Calculated properties

Ru (ruthenium) in P6<sub>3</sub>/mmc, brittle cleavage on a (0001) plane containing an interstitial hydrogen layer, 7.9 H atoms/nm² (1 per 2 primitive surface cells), charge-neutral supercell, cleaved between atomic layers 2.13 Å apart
functional: r²SCAN+rVV10 on r²SCAN geometries
change in the relaxed work of separation per H atom (its segregation energy from the crystal to the new surface, negative if it embrittles): -0.97 eV
relative change in the relaxed work of separation (from the pure crystal's): -18.9 %